Calculated properties

Ga2GeS (#122) by HSE06 → Nv*K* (electrons, HSE06) 0.9, me* (HSE06, lightest direction) 0.10 m0, effective mass m* of electrons along the axis of largest mass from the HSE06 hybrid functional 0.11 m0, minimum same-k energy spacing from the lowest conduction band to the next near the conduction band minimum in HSE06 0.59 eV, assured electron complexity factor (HSE06) 0.9, assured m*_DOS,e (HSE06) 0.10 m0